Computed values

Crystal, Symmetry, Case, Theory, Result
perovskite KMgF3, Pm-3m, "neutral Mg vacancy, 40-atom cell, from the pure elements", DFT (PBEsol), defect formation energy 12.87 eV
Si6GeCSn4, "Pm, #6", "Al_Si (site 2 of 6), 16.7% Al doping", rSCAN, density of states within about 0.4 eV of the Fermi level 0.193 states/eV per atom